DFT results

Compound  Method  Result
Pnma BaI2(001) on R-3m B6O(10-11)  r²SCAN+rVV10 with HSE06 band edges  valence-band edge of BaI2 above that of B6O -0.96 eV; conduction-band edge of BaI2 above that of B6O 0.13 eV
trigonal SrSb2O6 (10-11)/cubic BN (110) interface  r²SCAN+rVV10 with HSE06 band edges  valence-band edge of SrSb2O6 above that of BN -2.26 eV; conduction-band edge of SrSb2O6 above that of BN -3.20 eV
Cr (110) on rhombohedral perovskite-structured LaAlO3 (11−20)  r²SCAN+rVV10  vertical distance across the interface 1.48 Å
InP (001) with a ScAs overlayer  r2SCAN  interfacial energy σ 0.47 J m⁻²
6H-SiC (000-1) with a PtPb4 overlayer  r2SCAN  interfacial energy σ 1.46 J m⁻²
Ir (001) on zabuyelite-structured Li2CO3 (001)  r²SCAN+rVV10 with HSE06 band edges  Schottky barrier height for electrons 4.80 eV
R-3 Ba2BiSbO6(10-11) on F-43m AlP(110)  r²SCAN+rVV10  work of separation (WoS) 0.80 J m⁻²; minimum distance across the interface d_min 1.75 Å; potential step due to the interface dipole -1.95 eV
hexagonal MoTe2 (0001) on rock-salt MgO (100)  r²SCAN+rVV10  work of separation (WoS) 0.41 J m⁻²; minimum distance across the interface d_min 3.29 Å; potential step due to the interface dipole -0.01 eV